DFT results

formula	symmetry	case	theory	remark	isotropic hyperfine parameter a for zirconium-91 [MHz]
monoclinic ZrO2	P21/c	N on O's site next to Ti on Zr's site, charge +2, spin 1/2, on the O site with 3 Zr at a mean 2.09 Å, about C1 symmetry, nucleus: Zr with 7 O at 2.07 to 2.28 Å, 3.12 Å from the atom with the most spin	hybrid DFT (HSE06)	hardly checked against measurements for such a metal; the isotropic part is numerically unsure by about 3 MHz; the isotropic part lacks core polarization	-13.7